Calculations on CaSnO3 (space group R-3) with r2SCAN yield a density of 5.14 g/cm3, an energy relative to the most stable decomposition products of 12 meV per atom and an energy of cohesion of 5.23 eV atom⁻¹. Experiment gives CaSnO3 (perovskite type, Pnma) a density of 5.572 g/cm³ (X-ray cell volume). With vdW-DF3-opt2, we obtain for LiW2N4H3 (space group Pm, monoclinic) a density of 8.88 g/cm3 and an energy relative to the most stable decomposition products of 21 meV per atom. With r2SCAN, we obtain for Tc2CH (space group P6_3/mmc, hexagonal) a density of 9.74 g/cm3, an energy of cohesion of 5.65 eV atom⁻¹ and a DOS(E_F) of 0.369 per eV per atom. With r2SCAN, we obtain for Ca2Pt (space group Fm-3m) a density of 5.48 g/cm3, an energy relative to the most stable decomposition products of 13 meV per atom, an energy of cohesion of 4.09 eV atom⁻¹ and a DOS(E_F) of 0.22 per eV per atom.